Computed values

the first transition state in the aqueous oxidation of the Si-Si bond of SiH(SiH3)2-SiH3 (a cluster model of silicon) by HO2⁻, 6 further explicit waters, etchant at 1 mol/L, multistep oxidation; at this point: Si-O forms by ωB97M-V/SMD//B3LYP-D4 → bond order (Wiberg) of the Si–Si linkage to the departing fragment 0.98, IAO partial charge of the central Si 0.01 e, IAO charge q(Si) of the leaving atom 0.46 e
polar orthorhombic (Pca21) HfO2 with La on 6.25% of the cation sites and Ta on 6.25% of the cation sites, clamped to the polar phase's (001) plane at 0% biaxial strain, in its own lowest orientation, one quasi-random Hf28La2Ta2O64 cell by GGA-PBEsol (remark: not checked against measurements) → shortest pseudocubic lattice parameter 5.057 Å, intermediate edge length of the pseudocubic cell 5.078 Å, pseudocubic long-axis length 5.251 Å
freestanding (010)-oriented antipolar Pbca HfO$_2$ thin film with a thickness of 6 cation layers, HF adsorbed on both surfaces at 2 per 50 Å² each, indexed to lattice parameters 10.0, 5.2 and 5.0 Å by r2SCAN+rVV10 (remark: not checked against measurements) → average bond length d$_{avg}$ in cation layer 1 from the surface (mean of both sides of the slab) 2.096 Å, average bond length d$_{avg}$ in cation layer 2 from the surface (mean of both sides of the slab) 2.131 Å, average bond length d$_{avg}$ in cation layer 3 from the surface (mean of both sides of the slab) 2.132 Å
CNb [Fm-3m, #225], Sb diffusion via vacancies, on the C sublattice, in a pair with one C vacancy by optB86b-vdW on r2SCAN geometries (remark: not checked against measurements; activation energies built on it missed their lab check) → migration barrier in all three dimensions 3.17 eV, maximum saddle-point energy of the dopant-moving jumps, with the lowest dopant–vacancy pair as zero 2.93 eV
InAlP2 [P-4m2], Hf on Al's site, with the pure elements as reservoirs by r2SCAN with HSE06 band edges (remark: not checked against measurements) → formation energy with the Fermi level at midgap 0.47 eV, defect charge state q (E$_F$ at midgap) 1 e
zincblende GaP, Cu substitutional on Ga, charge -1, spin 1/2, about C1 symmetry, nucleus: P with 4 Ga at 2.36 to 2.38 Å, 5.89 Å from the atom with the most spin, mean of 2 alike by HSE (remark: the isotropic part lacks core polarization) → ³¹P A-tensor principal component of least magnitude 13.2 MHz, ³¹P hyperfine parameter A$_{yy}$ (principal value of intermediate magnitude) 13.7 MHz, ³¹P principal hyperfine coupling constant (largest in magnitude) 43.8 MHz
Ge–Si bond oxidation reaction between GeH$_3$-SiH$_3$ (cluster representation of SiGe) and the aqueous H$_2$O$_2$/NH$_3$ system, 1 mol dm⁻³ preassociated etchant, 3 further water molecules treated explicitly, oxidation in more than one elementary step by ωB97M-V/SMD//B3LYP-D4 (remark: this method missed its lab check; ωB97M-V's barriers for Ge and SiGe are far above those from measured etch rates) → effective activation Gibbs energy at 25 °C (maximum rise above the lowest preceding minimum, reactants included) 82.6 kJ mol⁻¹, log10 of the Eyring rate constant per bond (s⁻¹) at 25 °C and 1 M preassociated etchant -1.7
Si (Fd-3m) with Pb on 0.781% of the Si sites (3.9×10²⁰ cm⁻³), periodic array of neutral dopants, at the undoped r2SCAN lattice, no spin-orbit coupling by r²SCAN (remark: not checked against measurements) → VBM shift upon doping, with host-core alignment 0.039 eV, VBM spectral weight 95 %, VBM weight on Pb 3.4 %, ΔE$_{CBM}$ (doped minus undoped, host cores aligned) -0.002 eV, Bloch spectral weight of the CB edge 98 %, Pb character of the CBM 1.2 %